Computed values

compound & system & theory & bond length r(H–S) in the defect centre [Å] \\
\hline
2H-molybdenum disulfide & Se–H complex (Se$_{\mathrm{S}}$–H$_{\mathrm{i}}$), 2H polytype, at the measured lattice, charge +1, C3v symmetry & DFT-HSE06 & 1.361 \\